{"formula": "Y2FeS4", "sg": "Fd-3m", "xc": "r2SCAN+rVV10", "largest local moment [Bohr magnetons]": 3.39, "saturation magnetisation μ_0M_s [T]": 0.00}
{"formula": "NiWSiO6", "sg": "Pna21", "xc": "r2SCAN+U", "remark": "the magnetic order is undecided", "largest local moment [Bohr magnetons]": 1.68, "saturation magnetisation μ_0M_s [T]": 0.24, "E(lowest non-FM order) − E(FM) [meV per magnetic atom]": 0.0}